Computed values

* an adlayer of atomic Si on Si-terminated CoSi2(111), 1.12 nm² cell: rev-vdW-DF2 eΦ at an adsorbate coverage of 0.9 per nm² 5.03 eV, Δq_Bader per adsorbate (mean, negative for electron gain) at 0.9 nm⁻² 0.23 e, eΦ at an adsorbate coverage of 16.1 per nm² 5.13 eV, Δq_Bader per adsorbate (mean, negative for electron gain) at 16.1 nm⁻² 0.04 e, eΦ at an adsorbate coverage of 21.5 per nm² 4.71 eV, Δq_Bader per adsorbate (mean, negative for electron gain) at 21.5 nm⁻² 0.03 e
* the gas-phase dissociative ionization e⁻ + CoH(CO)3 → CoH(CO)2 + CO⁺ + 2 e⁻: CCSD(T)//ωB97X-D3(BJ) (remark: not checked against measurements; some of this molecule's thresholds have a large triples correction) reaction threshold energy from thermochemistry at 0 K 15.90 eV
* 2×1-reconstructed (100) face of germanium with one hydrogen atom chemisorbed on every dimer atom, band of the bend of GeH bonded to three Ge (6 modes per cell) at the reacting site before the step Ge-H* + MoO2Cl2 → Ge-MoO2Cl* + HCl, supercell cross-section 1.3 nm²: r2SCAN+rVV10 intensity-weighted mean harmonic frequency 554 cm-1, harmonic vibrational frequency upon H-to-D isotopic substitution 395 cm-1
* an isolated pair of neutral H and Mn atoms, lowest electronic state found: scalar-relativistic r2SCAN highest occupied molecular orbital (HOMO) energy at r = 0.05 Å -4.20 eV, highest occupied molecular orbital (HOMO) energy at r = 0.07 Å -4.23 eV, highest occupied molecular orbital (HOMO) energy at r = 0.1 Å -4.33 eV, highest occupied molecular orbital (HOMO) energy at r = 0.125 Å -4.45 eV, highest occupied molecular orbital (HOMO) energy at r = 0.15 Å -4.58 eV, highest occupied molecular orbital (HOMO) energy at r = 0.2 Å -4.68 eV
* the gas-phase dissociative electron attachment e⁻ + Si(allyl)Me3 → SiMe3⁻ + allyl: r2SCAN-D4//ωB97X-D3(BJ) (remark: not checked against measurements) reaction threshold energy from thermochemistry at 0 K 2.20 eV
* clean tungsten (110) surface, reaction Hf(NO3)4 → HfN4O12* (with its ring open) at a full inhibitor layer of acetic acid (bound by AcOH → C2H3O2* + ½ H2; 7.4 per nm²), simulation cell cross-section 1.48 nm²: optB88-vdW//r2SCAN+rVV10 (remark: not checked against measurements; its electronic state is in doubt; other bonds change too; the inhibitors move aside, over an unknown barrier) reaction energy to the adsorbed products, relative to the separated reactants -2.51 eV
* the FeB-type TiSi(010) / 7.7 F atoms per nm² / FeB-type TiSi(010) junction, listed from the bottom up, close-packed rows parallel: r²SCAN (remark: this method missed its lab check; an idealized interface; it has moments that may be an artifact) separation energy per unit area at the weakest plane 1.28 J/m²
* Pd_3 on one layer of hexagonal BN (h-BN), lowest-energy structure found, unreacted with the surface: r2SCAN+rVV10 (remark: this method missed its lab check) average adatom–adatom binding energy per atom of the cluster, isolated-adatom reference (positive = attractive) 0.61 eV, adatom detachment energy (one atom, final state an isolated adatom) 1.30 eV, cohesive energy per atom of the adsorbed cluster, including its bonding to the surface, vs. free atoms (positive = bound) 1.90 eV
* single O adatom supported on a WSe2 monolayer sheet: HSE06+D3(BJ)//r2SCAN+rVV10 (remark: not checked against measurements) adatom binding energy relative to the free atom (negative = bound) -2.728 eV
* amorphous Ta2O5 with 4.7 OH/nm², reaction O-H* + MoO2Br2 → O-MoO2Br* + HBr, surface cell area 1.27 nm², p = 10 Pa: transition-state theory on optB88-vdW//r2SCAN+rVV10 (remark: r2SCAN+rVV10 missed its lab check on sticking probabilities; a lower path may exist; one patch of a glass that a learned potential made; the product isn't quite the equation's; the slab has a lower form; with estimated vibrations) log10(k_rev/s⁻¹) at 250 °C 11.0
* WO3 (P21/c), As on W's site: r2SCAN with HSE06 band edges (remark: this method missed its lab check on levels) zero-phonon line for electron capture in charge state 0 2.06 eV, lattice relaxation energy for electron capture by the 0 charge state 1.46 eV, average phonon energy for electron capture in charge state 0 52 meV, S (Huang–Rhys, lower bound) for e⁻ capture at q = 0 27.8, classical barrier for nonradiative electron capture in the 0 charge state 0.06 eV
* N(CH3)3 adsorbed on Al-terminated θ-CuAl2(001): rev-vdW-DF2 (remark: this method missed its lab check on binding energies) harmonic-oscillator adsorption free energy at 10 Pa, 200 °C 0.31 eV, harmonic-oscillator adsorption free energy at 10 Pa, 300 °C 0.56 eV, harmonic-oscillator adsorption free energy at 10 Pa, 400 °C 0.80 eV
* InGaZnO4 (amorphous), O atom (bonded to 2 In, 1 Ga and 1 Zn; 2.98 Å from the defect) at an O vacancy (charge 0; the missing O was bonded to 2 Ga and 1 Zn; nearest metals Ga at 1.6 Å, Zn at 1.6 Å, Ga at 1.7 Å, Zn at 3.1 Å and In at 3.3 Å): r²SCAN (remark: not checked against measurements; a learned potential made the glass; with the core hole its sign may differ) initial-state O 1s core-level binding energy shift relative to the O average in the defect-free film 0.18 eV, initial-state chemical shift of the O 1s XPS binding energy from the same atom's defect-free value 0.01 eV
* gaseous GeH(OH), name: hydrido(hydroxo)germanium: ωB97M-V without VV10//ωB97X-D3(BJ) (remark: not checked against measurements) mean electronic polarisability at zero frequency 5.85 Å^3
* I adlayer on the Al-terminated Al3Ta(110) surface, cell cross-section 1.4 nm^2: optB88-vdW//rev-vdW-DF2 (remark: not checked against measurements) adsorbate formation energy averaged over the layer, 6.5 nm⁻², with the chemical potential set by I2(g) -1.45 eV
* surface reaction CH2NH_ads → CH2N_ads + H_ads on IrAl(110), Al/Ir termination: harmonic transition-state theory on RPBE//rev-vdW-DF2 log₁₀ of the forward rate constant kf (s⁻¹) at 200 °C 3.1, log₁₀ of the forward rate constant kf (s⁻¹) at 300 °C 4.9, log₁₀ of the forward rate constant kf (s⁻¹) at 400 °C 6.3, log10(k_rev/s⁻¹) at 300 °C, per site at unit coverages 0.8, log10 of the probability of reaction per surface impingement from the gas at 300 °C -6.5